{"compound": "L10 FePt", "space_group": "P4/mmm", "system": "In substituting for Pt, 1 in 16", "method": "DFT-r2SCAN", "D(E) averaged from about 0.4 eV below to about 0.4 eV above EF [states/eV per atom]": 0.584, "spin polarization around the Fermi energy [%]": -56.40, "maximum site-projected spin moment [μ_B]": 3.272}
{"compound": "Zr2Fe2In", "space_group": "P4/mbm", "system": "Ta substituting for Zr, 1 in 12", "method": "DFT-PBEsol", "D(E) averaged from about 0.4 eV below to about 0.4 eV above EF [states/eV per atom]": 0.941, "spin polarization around the Fermi energy [%]": -19.95, "total spin magnetic moment of the cell [μ_B]": 15.13, "maximum site-projected spin moment [μ_B]": 1.575}
{"compound": "Ba5InSi2", "space_group": "I4/mcm", "system": "neutral In vacancy, 32-atom cell", "method": "HSEsol", "D(E) averaged from about 0.4 eV below to about 0.4 eV above EF [states/eV per atom]": 0.565}
{"compound": "HfIrCu4", "space_group": "F-43m", "system": "neutral H at an interstitial site, 24-atom cell", "method": "DFT-PBEsol", "D(E) averaged from about 0.4 eV below to about 0.4 eV above EF [states/eV per atom]": 0.543}
{"compound": "Nb2Cu4AlGa", "space_group": "P4/mmm", "method": "DFT-r2SCAN", "D(E) averaged from about 0.4 eV below to about 0.4 eV above EF [states/eV per atom]": 0.503, "E_mix (ref. NbCu2Al and NbCu2Ga, both P4/mmm) [meV/atom]": -1.387}
{"compound": "MgLa2Au3Ga4", "space_group": "P-4m2", "method": "HSEsol", "D(E) averaged from about 0.4 eV below to about 0.4 eV above EF [states/eV per atom]": 0.412}
{"compound": "Mn3PtN", "space_group": "P-4m2", "system": "neutral Mn vacancy (site 1 of 2), 40-atom cell", "method": "r2SCAN+rVV10", "D(E) averaged from about 0.4 eV below to about 0.4 eV above EF [states/eV per atom]": 0.418, "spin polarization around the Fermi energy [%]": -0.64, "total spin magnetic moment of the cell [μ_B]": 5.25, "maximum site-projected spin moment [μ_B]": 3.493}
{"compound": "B5N4As", "space_group": "Imm2", "system": "Ge dopant on a B site (next to 3 N), 1 in 25", "method": "DFT (LDA)", "D(E) averaged from about 0.4 eV below to about 0.4 eV above EF [states/eV per atom]": 0.043}
{"compound": "PdAl", "space_group": "P2_13", "system": "Zn dopant on a Pd site, 1 in 16", "method": "r2SCAN+rVV10", "D(E) averaged from about 0.4 eV below to about 0.4 eV above EF [states/eV per atom]": 0.157}
{"compound": "HfZrCN", "space_group": "P3m1", "system": "Ta dopant on a Hf site (next to 6 C), 1 in 8", "method": "r2SCAN+SOC", "D(E) averaged from about 0.4 eV below to about 0.4 eV above EF [states/eV per atom]": 0.254}
{"compound": "Sc4HfN5", "space_group": "Immm", "method": "DFT-r2SCAN", "D(E) averaged from about 0.4 eV below to about 0.4 eV above EF [states/eV per atom]": 0.139}
{"compound": "Sr2MgRhO6", "space_group": "R-3", "system": "Cl dopant on an O site, 1 in 18", "method": "DFT-PBEsol", "remark": "not the ground state; doubtful", "D(E) averaged from about 0.4 eV below to about 0.4 eV above EF [states/eV per atom]": 0.409, "spin polarization around the Fermi energy [%]": -10.62, "total spin magnetic moment of the cell [μ_B]": 2.577, "maximum site-projected spin moment [μ_B]": 1.077}
{"compound": "La2Pd3ZnSn4", "space_group": "C222", "system": "Al dopant on a Sn site (site 1 of 3), 1 in 12", "method": "DFT-PBEsol", "D(E) averaged from about 0.4 eV below to about 0.4 eV above EF [states/eV per atom]": 0.437}
{"compound": "güggenite (MgCu2O3)", "system": "Sb dopant on a Mg site, 1 in 8", "method": "DFT-PBEsol", "D(E) averaged from about 0.4 eV below to about 0.4 eV above EF [states/eV per atom]": 0.418}
{"compound": "ScTiIrNi", "space_group": "F-43m", "system": "Pt dopant on a Ni site, 1 in 8", "method": "TM", "D(E) averaged from about 0.4 eV below to about 0.4 eV above EF [states/eV per atom]": 0.878}
{"compound": "Fe2Co2PtNi3", "space_group": "Pmm2", "system": "neutral Ni antisite on the Co site (next to 2 Co, 4 Fe, 4 Ni and 2 Pt), 32-atom cell", "method": "DFT-r2SCAN", "D(E) averaged from about 0.4 eV below to about 0.4 eV above EF [states/eV per atom]": 0.608, "spin polarization around the Fermi energy [%]": -56.91, "total spin magnetic moment of the cell [μ_B]": 48.45, "maximum site-projected spin moment [μ_B]": 3.268}